Calculated properties

low-density a-InGaZnO₄ (ρ = 5.53 g/cm³), Zn atom (bonded to 4 O; 2.01 Å from the defect) at an O vacancy (charge +2; the missing O was bonded to 2 Ga and 1 Zn; nearest metals Ga at 1.8 Å, Zn at 2.0 Å, Ga at 2.1 Å, Ga at 3.3 Å and Ga at 3.7 Å)
functional: r2SCAN
remark: not checked against measurements; a learned potential made the glass; without the cell's charged background, about 0.2 eV higher per unit of positive charge; with the core hole its sign may differ
Zn 1s binding energy shift in the initial-state approximation, relative to the Zn mean in the pristine film: -0.06 eV
change in the atom's initial-state Zn 1s binding energy on introducing the defect: 0.10 eV